GaAlAs₂ (P-4m2) containing 1.4×10²¹ S atoms/cm³ in place of 6.25% of the As atoms, atomically ordered alloy, neutral dopants on a regular lattice, r2SCAN cell of the dopant-free crystal / DFT (r2SCAN) (remark: not checked against measurements; rough, as the carriers share unlike valleys) / mean linear lattice strain if the cell were freed: -0.045 % / lattice strain along c if the cell were freed: 0.018 % / lattice strain perpendicular to c if the cell were freed: -0.077 % / linear lattice strain per dopant density: -0.33 Å³ / computed change in the band gap from the dopants' lattice strain alone: 0.003 eV
BN (F4̄3m, no. 216), C incorporated on the N sublattice complexed with Mg incorporated on the B sublattice (C_N–Mg_B), charge 0, atom: B with 1 C at 1.55 Å and 3 N at 1.56 to 1.60 Å, 1.5 Å from the defect / DFT (r2SCAN) / Bader charge of B (ground state): 2.11 e / change in the Bader charge of B (from the perfect crystal): -0.08 e
the reaction RuCl2(CO)3* → RuCl2(CO)2* + CO* on Ru(0001) precovered with 11.8 Si per nm², 1.02 nm² cell / harmonic transition-state theory on RPBE//rev-vdW-DF2 (remark: the surface itself rearranges; an adsorbed state may be short-lived; it may split as it lands; the layer has a lower arrangement that the search missed; the barrier may be too high, as the path starts above the reactants' lowest state; the layer rearranges into a lower form than its reference; may be too fast, as any rise to the separated fragments isn't counted) / log10 of the forward rate constant in s⁻¹ (200 °C): 1.4 / log10 of the forward rate constant in s⁻¹ (300 °C): 3.4 / log10 of the forward rate constant in s⁻¹ (400 °C): 4.9
Si-I, substitutional In impurity complexed with a substitutional Te impurity (In_Si–Te_Si), charge 0, spin 1/2, about C3v symmetry, nucleus: Si with 3 Si at 2.33 to 2.34 Å and 1 Te at 2.61 Å, with the most spin, mean of 3 alike / DD-PBE0 on HSE06 geometries (remark: the cell is far too small for this state) / net spin on the atom (in its Voronoi cell): 0.078 electrons
freestanding 1T-PtS₂ monolayer with one Pt adatom / r2SCAN+rVV10 with spin–orbit coupling (remark: at one charge the adatom has sunk in, nearly as a split interstitial; such values missed their lab check) / transition level above valence band (-1/-2): 2.57 eV / transition level below conduction band (-1/-2): -0.56 eV / transition level relative to the vacuum level (-1/-2): -4.02 eV
gaseous TaEtCl, name: chloro(ethyl)tantalum / binary-encounter-Bethe (BEB) theory on G0W0 levels//ωB97X-D3(BJ) (remark: not checked against measurements; a ground state's spin is unsure) / total electron-impact ionization cross section at 8 eV: 0.321 Å² / total electron-impact ionization cross section at 10 eV: 1.27 Å² / total electron-impact ionization cross section at 12 eV: 2.33 Å² / total electron-impact ionization cross section at 15 eV: 4.53 Å² / total electron-impact ionization cross section at 20 eV: 8.17 Å² / total electron-impact ionization cross section at 30 eV: 12.7 Å²
vacant O site near the boundary between non-crystalline ZrO₂ and non-crystalline Al₂O₃, 5.4 Å into the amorphous ZrO2 from interface 1, total charge 0, reaction: the O vacancy + H2 → 2 H on its cations / hybrid DFT (HSE06) (remark: one path at one site in one model; the H2 is bound to the site; a doubtful saddle; no saddle lies above both ends; more than one step, with one saddle converged; not checked against measurements) / energy of the transition state relative to the neutral site alone and H2 in the gas: 0.13 eV
I loss from adsorbed AlI₃ to give AlI₂* and I* on the Al/Co termination of CoAl(110) after preadsorption of 6.6 CO/nm², cell cross-section 0.91 nm^2 / harmonic transition-state theory on RPBE//rev-vdW-DF2 (remark: the saddle has no imaginary mode on a rigid slab; the layer rearranges into a higher form than its reference, and a lower one may exist; may be too fast, as any rise to the separated fragments isn't counted; the reactant is unbound in this method, so this means little) / log10 of the forward rate constant in s⁻¹ (200 °C): -0.8 / log10 of the forward rate constant in s⁻¹ (300 °C): 1.4 / log10 of the forward rate constant in s⁻¹ (400 °C): 3.0
pristine Ir(111), O atom (in O3Ru; bonded to Ru) of the adsorbed product of the step RuO4 → RuO3* + O*, adsorption density 0.98 nm⁻² / r2SCAN+rVV10 (remark: the product may have lower forms) / bond length O-Ru: 1.67 Å / height above the adsorbate-free surface's top heavy atom: 3.5 Å
non-crystalline CaMgSi₂O₆, one H2 molecule, most stable location in one simulation box, center-to-nearest-atom distance in undisturbed glass: 2.6 Å, shortest contact: H···O 2.42 Å / rev-vdW-DF2 on r2SCAN+rVV10 geometries (remark: not checked against measurements; a learned potential made the glass) / solution energy (from the free gas, negative if bound): -0.17 eV
the gas-phase ligand exchange RuHF4 + AlH3 → RuH2F3 + AlH2F / ωB97X-D3(BJ) / Al-F distance (new bond in the second product): 1.66 Å / Al-F Mayer bond order (new bond in the second product): 1.08 / Hirshfeld charge on the Al in the second product: 0.61 e
initially bare tetragonal SrTiO3(001), TiO2-ended, after replacing 14.9 O per nm² by S, reaction O(surface) + H2S(g) → S(surface) + H2O(g), 1.21 nm^2 surface supercell / HSE06//r2SCAN+rVV10 (remark: not checked against measurements; a rebuilt layer, which a real surface needn't reach) / mean reaction energy (from zero up to this coverage): 0.11 eV / mean reaction energy (from 9.9 per nm² up to this coverage): 0.31 eV
Nb monomer at a close-packed step on V(110) / transition-state theory on PBEsol (remark: the same calculation in r2SCAN+rVV10 missed its lab check on barriers; only a scale, as the barrier is under 3 kT) / rate per path of hopping on the terrace (400 °C): 1.8e+11 s⁻¹
N_O point defect close to the interface of amorphous Al₂O₃ on amorphous InGaZnO₄, distance to interface 2 = 0.4 Å, in a-Al₂O₃, nearest neighbors 2 × Al, 2 × In / hybrid DFT (HSE06) (remark: one site in one model; includes a wider rearrangement of the stack; not converged with the cell's size; an unsure charge correction; this method missed its lab check) / effective correlation energy U (charge +4): 1.01 eV / effective correlation energy U (charge +3): -0.67 eV
gaseous ReO(OMe), name: methoxooxorhenium / G0W0@ωB97X-D3(BJ)//ωB97X-D3(BJ) (remark: not checked against measurements) / binding energy of occupied level 13 (counted from the highest, with levels of like energy grouped): 31.8 eV
gaseous ZnCp2, name: bis(cyclopentadienyl)zinc / G0W0@ωB97X-D3(BJ)//ωB97X-D3(BJ) (remark: not checked against measurements) / binding energy of occupied level 14 (counted from the highest, with levels of like energy grouped): 17.5 eV / binding energy of occupied level 15 (counted from the highest, with levels of like energy grouped): 17.6 eV / binding energy of occupied level 16 (counted from the highest, with levels of like energy grouped): 17.9 eV / binding energy of occupied level 17 (counted from the highest, with levels of like energy grouped): 18.1 eV / binding energy of occupied level 18 (counted from the highest, with levels of like energy grouped): 21.9 eV / binding energy of occupied level 19 (counted from the highest, with levels of like energy grouped): 22.6 eV